DFT results

Q: What does PBEsol give for Ga5In2Sb7 in No. 160?
A: The mean atomic volume is 30.3 Å³ per atom.